* LuOH (R3̄m): HSE06 hybrid DFT calculated energy gap 4.0 eV
* rock-salt SrS (Fm-3m): HSE06 hybrid DFT calculated energy gap 3.5 eV [experiment: band gap = 4.3 eV (rock salt, indirect)]